DFT results

[MACE-MPA-0 (machine-learned potential)] Zr3Ti3CN2 in P-31m, superlattice with 2/2 periodicity: average volume per atom = 15 Å^3/atom
[MS1] TiSiO4 in I41md: m_h* (harmonic average over directions) = 1.576 m_0
[PBEsol] InBiTeSe in P3m1, 3 + 3 superlattice: incompressibility = 40 GPa
[mBEEF] Y2C3N6 in C2/m: median energy of optical transitions = 7.488 eV
[LDA] ZrNbC in P-3m1, 2 + 2 superlattice: mean density of states in a window of roughly ±0.4 eV centred on E_F = 0.788 states/eV per atom
[SevenNet-0 (machine-learned potential)] Pb2SeS in P-3m1, superlattice with 3/3 periodicity: Voigt–Reuss–Hill shear modulus = 20.77 GPa, VRH Young's modulus = 54.06 GPa, VRH Poisson's ratio = 0.301, polycrystalline longitudinal sound velocity = 3.093 km/s, speed of sound (shear waves, polycrystal) = 1.650 km/s, Debye temperature from elastic constants = 179.5 K
[r2SCAN] MoGeO2 in R-3m: heat of formation = -1.3 eV per atom
[PBEsol] Ni3Au in C2/m: crystallographic density D_x = 12.73 g cm⁻³, average nearest-neighbor distance = 2.489 Å, cell length a = 8.430 Å, b-axis lattice constant = 2.646 Å, unit-cell parameter c = 4.450 Å, interaxial angle β in the conventional cell = 101.5 °
[PBEsol+D3(BJ)] Ag2AlGaS4 in P222_1, superlattice with 2/2 periodicity: calculated band gap = 1.4 eV
[SCAN] Nb5V5Pd2 in Pmmm, superlattice with 1/1 periodicity: reflectance at 589 nm = 63.93 %, index of refraction at 589 nm = 2.932, extinction coefficient k at 589 nm = 4.130, index of refraction at 193 nm = 0.931, extinction coefficient k at 193 nm = 2.620
[MVS] Ti4Ga2GeC in P-3m1, 1 + 1 superlattice: mean density of states in a window of roughly ±0.4 eV centred on E_F = 0.601 states/eV per atom
[HSE06] SrMg2P2 in I4/mmm: cell length a = 4.147 Å, unit-cell parameter c = 13.10 Å, crystallographic density D_x = 2.921 g cm⁻³, average nearest-neighbor distance = 2.738 Å, mean nearest-neighbour (NN) distance of phosphorus for a coordination number of 4 = 2.568 Å